harmonic transition-state theory on RPBE//rev-vdW-DF2 predicts that Ir(CH$_{2}$CHCH$_{2}$)(CO)$_{3}$* dissociation into Ir(CH$_{2}$CHCH$_{2}$)(CO)$_{2}$* and CO* on Ir(211) with 2.2 preadsorbed CH$_{2}$CHCH$_{2}$ per nm² (1.82 nm² cell) (remark: it may split as it lands; may be too fast, as any rise to the separated fragments isn't counted) has a base-10 logarithm of the forward reaction rate constant in s⁻¹ at 200 °C of 4.2, a base-10 logarithm of the forward reaction rate constant in s⁻¹ at 300 °C of 5.4 and a base-10 logarithm of the forward reaction rate constant in s⁻¹ at 400 °C of 6.3.
harmonic transition-state theory on RPBE//rev-vdW-DF2 gives SiHF$_{3}$(ads) → SiF$_{3}$(ads) + H(ads) on CoSi$_{2}$(110) with mixed Co/Si termination (remark: it probably has a faster way to split) a base-10 logarithm of the forward reaction rate constant in s⁻¹ at 200 °C of 4.9, a base-10 logarithm of the forward reaction rate constant in s⁻¹ at 300 °C of 6.1, a base-10 logarithm of the forward reaction rate constant in s⁻¹ at 400 °C of 7.0, a log10 of the reverse rate constant in s⁻¹ at 300 °C, per site at unit coverages of 2.9 and a common logarithm of the reaction probability per molecule striking the surface from the gas at 300 °C of -9.9.
harmonic transition-state theory on rev-vdW-DF2 gives SiH$_{2}$Cl$_{2}$* → SiH$_{2}$Cl* + Cl* on Si-terminated NbSi$_{2}$(10-12) with 13.7 Si/nm² preadsorbed (1.53 nm² cell) (remark: this method missed its lab check on clean surfaces' barriers; the layer has a lower arrangement that the search missed) a base-10 logarithm of the forward reaction rate constant in s⁻¹ at 200 °C of 5.3, a base-10 logarithm of the forward reaction rate constant in s⁻¹ at 300 °C of 6.5, a base-10 logarithm of the forward reaction rate constant in s⁻¹ at 400 °C of 7.3 and a common logarithm of the reaction probability per molecule striking the surface from the gas at 300 °C of -5.6.
harmonic transition-state theory on r²SCAN+rVV10//rev-vdW-DF2 gives the surface reaction Mo((CH$_{3}$)$_{3}$CN)2(N(CH$_{3}$)$_{2}$)2* -> Mo((CH$_{3}$)$_{3}$CN)(N(CH$_{3}$)$_{2}$)2* + (CH$_{3}$)$_{3}$CN* on CO/Mo(321) at 5.4 CO per nm² (1.67 nm² cell) (remark: the same calculation in rev-vdW-DF2 missed its lab check on clean surfaces' barriers; the barrier may be far too high, as the path may not begin at the reactant's lowest pose; the layer rearranges into a higher form than its reference, and a lower one may exist; may be too fast, as any rise to the separated fragments isn't counted) a base-10 logarithm of the forward reaction rate constant in s⁻¹ at 200 °C of 4.9, a base-10 logarithm of the forward reaction rate constant in s⁻¹ at 300 °C of 6.0, a base-10 logarithm of the forward reaction rate constant in s⁻¹ at 400 °C of 6.8 and a log10(s$_{r}$) at 300 °C, with s$_{r}$ the reactive sticking coefficient without blocking by the layer of 0.0.